Calculated properties

## ScTiZr₆ [P-6m2, hexagonal]
MACE-MPA-0 (machine-learned potential) results
ΔHf: 0.01 eV atom⁻¹

## MgAgCl3 [P21/m]
r2SCAN+D4 results
remark: doubtful: it includes the strain energy of another functional's geometry
ΔHf: -1.55 eV atom⁻¹

## TiMoTaC3 [P3m1], -3% uniaxial strain along [0001]
rSCAN results
DOS within ~0.2 eV of EF: 0.389 states/eV per atom

## BaGd₂Se₃ [C2/m, monoclinic]
DFT (PBEsol) results
min. Ba–1NN distance: 3.189 Å
longest Ba–X distance (X = first-shell neighbor): 3.191 Å

## CrRuSb₂ [Pmc2₁, orthorhombic]
SevenNet-0 (machine-learned potential) results
Hill-averaged shear modulus GH: 29.52 GPa
Young's modulus E in the Hill approximation: 79.12 GPa
VRH Poisson's ratio: 0.340
longitudinal sound speed in the polycrystalline material: 3.727 km s⁻¹
transverse sound velocity vt of the polycrystalline aggregate: 1.834 km s⁻¹
Debye temperature from elastic constants: 230.8 K

## Cu5NiAl6 [Cmmm]
DFT-LDA results
DOS within ~0.4 eV of EF: 0.234 states/eV per atom

## TlInF2 [Amm2]
r2SCAN meta-GGA results
remark: doubtful
directional harmonic mean hole mass ⟨1/mh*⟩⁻¹: 1.164 m0

## Ba₃Br₁₄SrZn₃ [P31m, trigonal]
PBEsol+D3 results
calculated direct band gap: 2.968 eV